First-principles data

r2SCAN gives a Ga atom (neighbours O at 1.80, 1.84, 1.85 and 1.94 Å; nearest metal Ga at 2.96 Å; 2.4 Å from the defect) at interstitial H (charge +1; as a hydroxyl; nearest metals Ga at 2.3 Å, Ga at 2.4 Å, Ga at 2.4 Å, Ga at 2.5 Å and Ga at 2.9 Å) in amorphous Ga2O3 (a-Ga2O3) (remark: such values missed their lab check; a learned potential made the glass) a ⁷¹Ga quadrupolar coupling constant C_Q of 29.8 MHz and a quadrupolar asymmetry parameter η_Q of 0.37.
RPBE//r2SCAN+rVV10 gives the etch step F(g) → F (on the site's own Si), with the surface's Ge-Si (the named bond) parted (the first reaction of F• near the Si-Ge back bond of (*Ge)2(*SiF)SiF; Ge in place of two of the site's Si neighbours) on Si(100)-(2×1) passivated with one F per dimer atom (two per dimer) (1.18 nm² surface cell) (remark: not checked against measurements; its electronic state is in doubt) an E(product) − E(separated reactants) of -3.54 eV.
B3LYP-D4/C-PCM with 12 explicit outer waters predicts that [WO2(C2H2O3)(OH)2]²⁻ in aqueous solution (octahedral, singlet, ligand bound by 1 alcohol O and 1 carboxyl O; ligand, in any protonation state: glycolate) has an average of the W–O(alcohol) bond lengths of 2.099 Å, a ⟨r(W–O_carboxyl)⟩ of 2.271 Å, a mean distance from tungsten to its oxo oxygen atoms of 1.758 Å, a W–O(H) bond length (avg.) of 1.978 Å, a number of H-bonds donated by the solute to the outer waters of 2 and a no. of H-bonds accepted from outer H₂O of 8.
r2SCAN+rVV10//rev-vdW-DF2 gives the Al(CH3)2 adsorbate on the Al termination of Al3Ti(110) with an existing N(CH3)2 adlayer (3.6 N(CH3)2 nm⁻²) (surface cell area 1.4 nm²) (remark: the same calculation in rev-vdW-DF2 missed its lab check on clean surfaces; the layer rearranges into a higher form than its reference, and a lower one may exist; an adsorbed state may be short-lived) a formation energy relative to Al(s), CH4(g) and H2(g) of 0.89 eV and a change in adsorbate binding energy from the clean surface (positive = weakened, negative = strengthened) of 0.39 eV.
optB88-vdW//rev-vdW-DF2 predicts that the reaction Zr(N(CH3)2)3(Cp)* + H* → Zr(N(CH3)2)3* + CpH* on Al-terminated D023-ZrAl3(110) (remark: the same calculation in rev-vdW-DF2 missed its lab check; a lower path, on which other bonds change too, may exist; a lower minimum lies just before the saddle) has an E_act vs. separately adsorbed reactants of 1.34 eV.
DD-RSH-CAM gives Mn on Al's site in GaAl7N8 (Cm) (an ordered alloy, on the 4b site with 4 N neighbours at a mean 1.89 Å) (remark: this method missed its lab check) a most positive stable charge state of 2 e and a lower limit of the stable charge states of -1 e.
harmonic transition-state theory on RPBE//rev-vdW-DF2 predicts that the reaction Pt(CH2CHCH2)2* → Pt(CH2CHCH2)* + CH2CHCH2* on Si-terminated PtSi(011) (axes b < a < c) precovered with 5.7 I per nm² (surface cell area 1.58 nm²) (remark: the surface itself rearranges; the layer rearranges into a higher form than its reference, and a lower one may exist; an adsorbed state may be short-lived; may be too fast, as any rise to the separated fragments isn't counted; the reactant is unbound in this method, so this means little) has a log10(k_f/s⁻¹) at 200 °C of 11.9, a log10(k_f/s⁻¹) at 300 °C of 12.2 and a log10(k_f/s⁻¹) at 400 °C of 12.4.
HSE06 ΔSCF on r2SCAN+rVV10 geometries predicts that a Cl atom (bonded to 3 Y of the surface) of reacted HfCl4 (split into Cl3Hf (on O and Y) and Cl (on Y)) on bixbyite-phase Y2O3(111) after hydroxylation, with 3.1 OH/nm² in bridging positions (0.52 nm⁻² coverage) (remark: not checked against measurements; other products may be lower) has a Cl 2p3/2 binding energy shift relative to Cl bonded to Hf in gas-phase HfCl4 of -4.17 eV.
DD-r2SCAN predicts that S on O's site next to Sc on Hf's site in monoclinic HfO2 (P21/c) (in its lowest form at each charge) (remark: not checked against measurements) has a relaxation volume for q = -1, E_F at the VBM of 5.0 Å^3, a trace of the relaxation volume tensor for q = -1, E_F at the CBM of 3.8 Å^3, a dE_f/dε_∥ ((001) biaxial strain, tension positive, charge state -1, E_F = E_VBM) of -295 meV/% and a formation energy change per unit tensile strain under [100] uniaxial stress, q = -1, E_F at the valence band maximum of -55 meV/%.
r2SCAN ΔSCF on r2SCAN+rVV10 geometries gives an O atom (in Cl2OV; bonded to V) of the adsorbed product of the step N-H* + VOCl3 → N-VOCl2* + HCl on Si3N4(0001) (β phase, NH2: 6.0 nm⁻², NH: 6.0 nm⁻²) (0.67 nm⁻² coverage) (remark: not checked against measurements; the product may have lower forms; less sure, as electrons probably drifted into a level that the hole pulls down) an O 1s binding energy shift relative to O bonded to V in gas-phase VOCl3 of -3.44 eV and an O 1s core-level shift minus its initial-state part, relative to O bonded to V in gas-phase VOCl3 of -1.50 eV.
rev-vdW-DF2 gives a bilayer of GaSe-type GaInS2 (S-In-Ga-S from the bottom) on SnSe2 in AbC AccA stacking (registry given bottom first, anions in caps, strained to a shared lattice constant a) (remark: not checked against measurements; sensitive to the choice of valence shells) a spacing of the atomic planes bounding the van der Waals gap of 3.055 Å.
HISS gives interstitial O near the interface of Al2O3 on GaN(0001) (0.0 Å into the GaN from interface 2, the N face, (000-1), of GaN against Al2O3, bonded to 3 Ga at charge +2, bonded to 3 Al at charge -2) (remark: one site in one model; a metastable level in HSE06; not converged with the cell's size; the same calculation in HSE06 missed its lab check) an E(0/-1) − E_V, with E_V of GaN of 2.79 eV.
HSE06 on r2SCAN+rVV10 geometries gives (Mg, W)-codoped GaN in the rocksalt structure (12.5% and 4.17% of cation sites, respectively) (relaxed lattice parameters and positions (zero stress), one Ga40Mg6W2N48 SQS, no configurational averaging) (remark: this method missed its lab check) a theoretical band gap (counting any defect levels) of 2.4 eV.
rev-vdW-DF2 gives AlI3 adsorbed on Al/Ni-terminated NiAl(110) precovered with 3.0 Me-amd per nm² (1.64 nm² cell, Me-amd: N,N'-dimethylacetamidinate) (remark: a pose with a barely broken bond is lower; an adsorbed state may be short-lived; it may split as it lands) a net Bader charge of the adsorbate of -0.33 e, an adsorption-induced work function change of 1.37 eV and a top harmonic vibrational frequency of the adsorbed species of 365 cm^-1.
r2SCAN+rVV10//rev-vdW-DF2 predicts that the reaction Al(N(CH3)2)Cl2* → AlCl2* + N(CH3)2* on Al/Cu-terminated η2-CuAl(001) (axes b < c < a) (remark: the same calculation in rev-vdW-DF2 missed its lab check) has an E_TS − E_IS, with the adsorbed reactant as initial state of 1.40 eV and an E_TS − E(gas-phase reactant) of -1.47 eV.
HSE06 on r2SCAN geometries gives a Zn atom (bonded to 4 O; to 3 O without the defect; 2.53 Å from the defect) at interstitial H (charge -1; as a hydroxyl; nearest metals Zn at 2.4 Å, Zn at 2.5 Å, Zn at 2.5 Å, Zn at 2.6 Å and Ga at 2.8 Å) in a-GaZnO (Ga:Zn = 1:5) (remark: such values missed their lab check; a learned potential made the glass; metals trap two of the electrons, and in HSE06 such forms are almost never as stable as charge +1; includes a lasting rearrangement of the glass) a ⁶⁷Zn NQCC (C_Q) of 25.6 MHz.
TASK predicts that extra F atom at an interstitial site near the amorphous Al2O3/amorphous InGaZn4O7 interface (5.3 Å inside a-Al2O3 from interface 1, Al coordination number 2 (q = +1) and 1 (q = -1)) (remark: one site in one model; one charge is only metastable; the glass itself may hold the carrier; includes a wider rearrangement of the stack; its depth differs with its charge; the same calculation in HSE06 missed its lab check) has a (0/-1) charge transition level above the VBM of amorphous InGaZn4O7 of -0.22 eV.
harmonic transition-state theory on rev-vdW-DF2 gives H transfer to the surface, Mo((CH3)3CN)2(N(CH3)2)2* → Mo((CH3)3CN)2(CH3NCH2)(N(CH3)2)* + H*, on the (321) surface of molybdenum carrying 5.4 preadsorbed CH3 per nm² (surface cell area 1.67 nm²) (remark: this method missed its lab check on clean surfaces' barriers; the barrier may be far too high, as the path may not begin at the reactant's lowest pose; the layer rearranges into a higher form than its reference, and a lower one may exist; the search may have missed a lower arrangement of the layer; may be too fast, as any rise to the separated fragments isn't counted) a log10 of the reactive sticking coefficient at 300 °C, neglecting site blocking by the layer of -6.6.
B3LYP-D4/C-PCM predicts that the first transition state in the aqueous cleavage of the Ti-O bond of Ti(OSiH3)2(OH)-OSiH3 (a cluster model of a silicate of Ti) by HF2⁻ (3 further explicit waters, etchant at 1 mol/L, a path on which the metal first binds the new group; at this point: Ti-F forms and H transfer) has a length of the Ti–O bond to the leaving group of 1.851 Å, a magnitude of the imaginary frequency ν‡ of 188 cm^-1, an incipient Ti–F bond length of 2.542 Å and a ∠(forming bond, bond to LG) of 84 deg.
DD-PBE0 on HSE06 geometries gives a hafnium substitutional on aluminum paired with an aluminum vacancy in alpha-alumina (charge +1, spin 3/2, about C1 symmetry, nucleus: O with 3 Al at 1.84 to 2.00 Å, 3.06 Å from the atom with the most spin) (remark: the ground state is unsure) a ¹⁷O isotropic hyperfine coupling constant of -18.7 MHz, a ¹⁷O dipolar hyperfine coupling T (A∥ = a_iso + 2T) of -40.6 MHz, an eQV_zz/h at the ¹⁷O nucleus of -12.8 MHz and a Voronoi atomic spin population ρ of 0.780 electrons.
PBEsol gives m-phase HfO2 (P21/c) containing yttrium at 12.5% and tungsten at 6.25% of all cations (relaxed lattice parameters and positions (zero stress), one Hf26Y4W2O64 SQS, no configurational averaging) (remark: not checked against measurements) a mean high-frequency relative permittivity of 5.06.
PBEsol ΔSCF on r2SCAN+rVV10 geometries predicts that a Si atom (in SiH; bonded to H, and to 3 Pt of the surface) of reacted SiH2I2 (split into SiH (on Pt), H (on Pt) and 2 × I (on Pt)) on Pt(111) (clean surface) (0.94 nm⁻² coverage) (remark: its lab check passed, but had no case like this; other products may be lower) has a Si 2p3/2 binding energy (referenced to the Fermi level, calibrated to one measured line) of 99.73 eV.
HSE06 on r2SCAN+rVV10 geometries gives perovskite-structured GdScO3 (film orientation (110), biaxial strain -2%, space group Pnma (No. 62)) (remark: not checked against measurements; 4f levels left out) a theoretical band gap of 6.2 eV.
r2SCAN+rVV10 gives the (10-10)-plane 180° domain wall of wz-Ga0.833La0.167N (inversion domain boundary of zigzag IDB* type, one randomly generated alloy arrangement with 216 sites) (remark: not checked against measurements) a domain wall energy of 224 mJ/m² and an average domain wall migration barrier per unit area for a one-step advance of a flat wall of 487 mJ/m².